Calculated properties

amorphous In-Ga oxide (In:Ga = 1:5), O atom (bonded to 1 In and 2 Ga; 3.95 Å from the defect) at an O vacancy holding two H (charge +2; as one H on metal and a hydroxyl; the missing O was bonded to 1 In and 3 Ga; nearest metals Ga at 1.9 Å, Ga at 2.2 Å, Ga at 2.3 Å, In at 2.5 Å and Ga at 3.6 Å) | r2SCAN (remark: not checked against measurements; a learned potential made the glass; without the cell's charged background, about 0.2 eV higher per unit of positive charge; with the core hole its sign may differ) | O 1s binding energy shift in the initial-state approximation, relative to the O mean in the pristine film -0.86 eV | initial-state O 1s core-level shift (CLS) from the same atom's binding energy in the pristine structure 0.03 eV
bare W(110) versus amorphous Si3N4 with 4.3 NH2 and 4.3 NH per nm², initial uptake of HfCl4 after the inhibitor acetic acid (100 Pa; a layer with a one-molecule gap in each cell wherever it stays), precursor at 10 Pa | transition-state theory on optB88-vdW//r²SCAN+rVV10 (no better than guessing on published processes) (remark: r2SCAN+rVV10 missed its lab check on sticking probabilities; first steps on ideal surfaces, not a film's selectivity; one patch of a glass that a learned potential made; the limits are for a further step that takes 1 s or no time; the slab has a lower form; this approach missed its lab check on selectivity; uptake on Si3N4 may be too high; uptake on W(110) may be too low) | lower limit of log_10[R_uptake(W(110))/R_uptake(Si₃N₄)] at 150 °C -25.3 | lower limit of log_10[R_uptake(W(110))/R_uptake(Si₃N₄)] at 250 °C -23.9 | lower limit of log_10[R_uptake(W(110))/R_uptake(Si₃N₄)] at 350 °C -22.7 | maximum log10 ratio of uptake rates, W(110) over Si₃N₄, at 150 °C (upper bound) -15.5 | maximum log10 ratio of uptake rates, W(110) over Si₃N₄, at 250 °C (upper bound) -13.6 | maximum log10 ratio of uptake rates, W(110) over Si₃N₄, at 350 °C (upper bound) -12.0
CH₂CH* → CH₂C* + H* on the Si-terminated C54-TiSi₂(111) surface | rev-vdW-DF2 (remark: not checked against measurements) | reaction energy with each species adsorbed separately 0.31 eV
stepped Ru(101̄5) with one Ru atom at a depth of 2.3 Å replaced by Sn | r²SCAN+rVV10 on rescaled rev-vdW-DF2 geometries (remark: the same calculation in rev-vdW-DF2 missed its lab check on pure metals) | substitution energy E_sub (Sn from solid α-Sn, Ru to solid Ru) 0.45 eV | impurity segregation energy, E(this site) − E(same site type 3.9 Å deep) -0.12 eV